Computed values

PbB2S4 (Cccm) / r2SCAN meta-GGA / enthalpy of formation: -0.55 eV/atom
IrNa$_{4}$O$_{4}$ (I4/m, tetragonal) / r²SCAN shifted to the HSE06 gap / static refractive index n(0): 2.00 / high-frequency dielectric constant: 3.98 / n at 589 nm: 2.18 / birefringence Δn at long wavelengths: 0.374 / Δn(589 nm): 0.519 / photon energy at which the direct absorption coefficient reaches 1 μm⁻¹: 2.42 eV